Computed values

A C atom (bonded to 3 H and N) of intact adsorbed HNEtMe on clean NiSi(010) surface (indexed in Pnma with b as the shortest axis) (coverage 0.89 per nm²) was studied in PBEsol ΔSCF on r2SCAN+rVV10 geometries (remark: its lab check passed, but had no case like this; the thin slab distorts; the surface is metastable, as it has a lower form), where its C 1s core-level binding energy (CLBE, Fermi-level reference, aligned to one measured peak) equals 286.32 eV. Within transition-state theory on optB88-vdW//r2SCAN+rVV10, the reaction O-H* + Ru(tmm)(CO)3 → O-Ru(CO)3(tmm·H)* (Ru(tmm)(CO)3 = tricarbonyl(trimethylenemethane)ruthenium) on OH-covered Cu<sub>2</sub>O(100) (5.6 bridging OH per nm²), a model for native Cu oxide (1.43 nm² cell, gas at 10 Pa) (remark: r2SCAN+rVV10 missed its lab check on sticking probabilities; the product can fall back, so it assumes a further step that takes 1 s; with estimated vibrations) is found to have a common logarithm of the net per-site reaction rate in s⁻¹ at 150 °C, competition from other reactions ignored of -8.8, a common logarithm of the net per-site reaction rate in s⁻¹ at 250 °C, competition from other reactions ignored of -9.8, a common logarithm of the net per-site reaction rate in s⁻¹ at 350 °C, competition from other reactions ignored of -10.4 and a common logarithm of the net per-site reaction rate in s⁻¹ at 450 °C, competition from other reactions ignored of -10.9. A Zn atom (bonded to 4 O; 3.42 Å from the defect) at an O vacancy (charge 0; the missing O was bonded to 1 In, 1 Ga and 2 Zn; nearest metals Zn at 1.5 Å, Ga at 2.0 Å, Zn at 2.3 Å, In at 2.9 Å and Ga at 3.3 Å) in amorphous InGaZnO4 was studied in r2SCAN (remark: not checked against measurements; a learned potential made the glass; with the core hole its sign may differ), where its initial-state contribution to the Zn 1s binding energy shift from the average over Zn atoms in the defect-free film equals 0.24 eV and its initial-state Zn 1s core-level shift (CLS) from the same atom's binding energy in the pristine structure equals 0.01 eV. Within transition-state theory on rev-vdW-DF2//r2SCAN+rVV10, the reaction Mo(CO)6 → Mo(CO)5* + CO* (with further changes of bonds) on clean TiSi<sub>2</sub>(001) with the C54 structure (1.57 nm² cell, gas at 10 Pa) (remark: this method missed its lab check on sticking probabilities; includes a rearrangement of the surface; other bonds change too; the adsorbed molecule has a nearly broken bond; the slab has a lower form) is found to have an Arrhenius activation energy at 250 °C, relative to the adsorbed state of 0.36 eV, a log10(k/s⁻¹) from the adsorbed state at 250 °C of 9.9 and a log10 of the site-normalised forward rate (s⁻¹) at 250 °C, reverse step neglected of 4.2. Within r2SCAN, slip by 1/2[1-11] on the (011) plane in Sn [I4<sub>1</sub>/amd] is found to have a slip vector magnitude of 4.456 Å. Within r2SCAN+rVV10, wurtzite AlN with 16.7% Ca and 16.7% Hf on the cation sublattice ((0001) film at +2% biaxial strain, one quasi-random Al32Ca8Hf8N48 cell, single domain) (remark: not checked against measurements) is found to have a piezoelectric tensor component e<sub>33</sub> of 2.23 C m⁻², a piezoelectric tensor component e<sub>31</sub> of -0.55 C m⁻², a piezoelectric tensor component e<sub>15</sub> of -0.18 C m⁻² and an e31,f piezoelectric coefficient of a substrate-clamped film of -1.86 C m⁻². A C atom (bonded to 3 H and C; 2.5 Å above the adsorbate-free surface's top heavy atom) of intact adsorbed acetylacetone (enol) on 0.5 ML O(3-fold hollow)/Mo(110)-(2×1) (coverage 0.89 per nm²) was studied in r2SCAN+rVV10 (remark: at best metastable, as a reacted form is lower), where its d(C–H) equals 1.09 Å and its bonded C–C distance equals 1.49 Å. The shifted (110) APB in AlSb [F-43m] (after sliding sideways from the ideal structure, repeated every 31 Å) was studied in r2SCAN (remark: not checked against measurements), where its theoretical narrowing of the energy gap E<sub>g</sub> equals 0.306 eV, its valence band edge shift with respect to the perfect crystal equals 0.190 eV and its ΔE<sub>c</sub> relative to the perfect crystal (positive = higher in energy) equals -0.116 eV. a free-standing (101) film of 8 cation layers cut from polar orthorhombic (Pca21) HfO2 (polar axis c, with 3 × (O added as a peroxide) on each face per 36 Å² cell) was studied in r2SCAN+rVV10 (remark: not checked against measurements; it may have no barrier to the lower form; only metastable), where its ⟨d<sub>M</sub>–O⟩ for μ_3-O at the negative polar surface equals 2.06 Å, its mean net atomic charge from Bader analysis for oxygen bonded to 3 cations on the face at the negative end of the polarisation equals -1.27 e, its mean bond length of peroxide O bound to 1 cation (at the polarization's negative face) equals 2.01 Å, its mean Bader charge of peroxide O bound to 1 cation (at the polarization's negative face) equals -0.56 e, its mean bond length of peroxide O bound to 2 cations (at the polarization's negative face) equals 2.19 Å and its mean Bader charge of peroxide O bound to 2 cations (at the polarization's negative face) equals -0.65 e. the gas-phase dissociative ionization e⁻ + Ti(NMe2)(OH)2 → Ti(OH)2 + NMe2⁺ + 2 e⁻ was studied in CCSD(T)//ωB97X-D3(BJ) (remark: not checked against measurements; a ground state's spin is unsure; the ion is taken intact, though it has a lower isomer), where its 0 K thermochemical threshold energy equals 12.69 eV. Within r2SCAN+rVV10, one H2 molecule in vitreous Ga<sub>2</sub>O<sub>3</sub> (at one cell's lowest site, centred 2.35 Å from the nearest atom of the undisturbed glass, closest contact H to Ga 2.37 Å, at rest) (remark: a learned potential made the glass; bonds of the glass change; for the intact gas, which may also react with the glass) is found to have an ω<sub>harm</sub> of the guest (highest mode, fixed host) of 4300 cm^-1, a 2nd highest guest harmonic frequency in the frozen-host approximation of 690 cm^-1, a 3rd largest harmonic wavenumber of the guest species with the host immobilized of 580 cm^-1, a harmonic vibrational frequency of the guest's 4th highest mode with the glass atoms frozen of 510 cm^-1, a harmonic vibrational frequency of the guest's 5th highest mode with the glass atoms frozen of 380 cm^-1 and a harmonic vibrational frequency of the guest's 6th highest mode with the glass atoms frozen of 270 cm^-1. Within HSE06 on r2SCAN geometries, an O atom (bonded to 1 In and 3 Zn; 3.55 Å from the defect) at interstitial H (charge -1; as a hydroxyl; nearest metals Ga at 2.4 Å, Zn at 2.5 Å, Zn at 2.5 Å, In at 2.5 Å and Zn at 2.6 Å) in a-InGaZnO (In:Ga:Zn = 2:1:3) (remark: such values missed their lab check; a learned potential made the glass; it may ionize in a larger cell; metals trap two of the electrons, and in HSE06 such forms are almost never as stable as charge +1; includes a lasting rearrangement of the glass) is found to have a ¹⁷O quadrupolar coupling constant C_Q of -2.51 MHz.